At the transition-state theory on optB88-vdW//r²SCAN+rVV10 level, tris(methylcyclopentadienyl)yttrium adsorbed on a full inhibitor layer of (dimethylamino)trimethylsilane (bound by SiMe3(NMe2) + H* → SiC3H9* + C2H7N; 2.5 per nm²) on a-HfO2 slab with 6.7 surface OH per nm² (A = 1.19 nm², P = 10 Pa) (remark: not checked against measurements; one patch of a glass that a learned potential made; with estimated vibrations) shows a log10(equilibrium coverage) of the molecularly adsorbed species at 250 °C, as a fraction of sites and with reactions neglected of -3.5. At the r²SCAN+rVV10 level, the reaction Ru(EtCp)(NC4H4) → C11H12NRu* + H* (by C-H scission, on the surface's metal atoms; Ru(EtCp)(NC4H4) = (ethylcyclopentadienyl)(pyrrolyl)ruthenium) at a full inhibitor layer of acetic acid (bound by AcOH → C2H3O2* + ½ H2; 5.6 per nm²), less one molecule per cell, on clean (100) surface of TiN (1.78 nm² surface unit cell) (remark: not checked against measurements; from a constrained structure, not a true saddle; its electronic state is in doubt) shows a transition-state energy relative to the adsorbed state of 1.69 eV.